DFT results

crystal  system  method  remark  segregation energy from substitutional solution in the Al3Sc bulk (negative when the solute is bound) [eV]
Mo substituting for Al at the Σ5 (210)[001] symmetric tilt grain boundary in L12 Al3Sc  substituting on the most open Al site, one solute atom per 1.12 nm²  r²SCAN  not checked against measurements  -0.55